Simulation summary

With DD-PBE0 on HSE06 geometries, we obtain for the point defect Pt<sub>Al</sub> in aluminum nitride (charge -2, spin 1/2, about C1 symmetry, nucleus: N with 3 Al at 1.81 to 1.85 Å and 1 Pt at 2.17 Å, 2.17 Å from the atom with the most spin) a ¹⁴N isotropic hyperfine coupling constant of 12.6 MHz, a dipolar hyperfine coupling T of ¹⁴N (A∥ = A<sub>iso</sub> + 2T) of 5.11 MHz, a C<sub>Q</sub>(¹⁴N) of 2.00 MHz and a spin-up minus spin-down electron count in the atom's Voronoi cell of 0.098 electrons.